First-principles data

compound; symmetry; system; theory; result
Hf2Ge2Te5Se; P3m1; -; r2SCAN+rVV10; heat of formation -0.7 eV/atom
silver metaphosphate; C2221; spin-unpolarized; r2SCAN+rVV10; "shear elastic modulus 16 GPa; E-modulus 41.8 GPa"